DFT results

r²SCAN gives magnesium sulphate (MgSO4) (space group I41/amd) a ΔE_f of -2.05 eV per atom. In the lab, MgSO4 (orthorhombic) shows a formation enthalpy of -1278.2 kJ/mol (298 K).

r²SCAN gives Ru5B7 (space group P-6m2) a ΔE_f of -0.36 eV per atom.

r²SCAN gives FeMgB4 (space group Cmmm) a ΔE_f of -0.21 eV per atom.

rev-vdW-DF2 gives Na3HO (space group R-3) a ΔE_f of -0.84 eV per atom.

r²SCAN+rVV10 gives CA2 (CaAl4O7) (space group R-3) a ΔE_f of -3.08 eV per atom. As measured, CaAl4O7 (C2/c) has a formation enthalpy of -4004 kJ/mol (298 K).

r²SCAN predicts that TaCsS3 (space group P63/mmc) has a ΔE_f of -1.33 eV per atom.

r²SCAN predicts that V2ZrH3 (space group P4/nmm) has a ΔE_f of -0.36 eV per atom.

r²SCAN+rVV10 predicts that Pt2SbTe (space group P-6m2) has a ΔE_f of -0.29 eV per atom.

GGA-PBEsol gives CdZr3C (space group Pm-3m) a ΔE_f of -0.50 eV per atom.

r²SCAN predicts that GaZn4PS4 (space group I-4) has a ΔE_f of -0.80 eV per atom.

r²SCAN predicts that Li2Sb (space group F-43m) has a ΔE_f of -0.39 eV per atom.

optB86b-vdW gives Hg2BiF5 (space group Amm2) a ΔE_f of -1.84 eV per atom.